Calculations on a Zn atom (bonded to 4 O; 3.66 Å from the defect) at interstitial H (charge -1; as H on metal; nearest metals Ga at 1.8 Å, Zn at 1.8 Å, Zn at 2.0 Å, Ga at 2.7 Å and In at 3.5 Å) in amorphous InGaZnO4 generated with a cooling rate of 270 K/ps with r²SCAN (remark: such values missed their lab check; a learned potential made the glass; usually not the lowest form at this charge) yield a quadrupole coupling C_Q of ⁶⁷Zn of 18.6 MHz and a field-gradient asymmetry η of 0.84.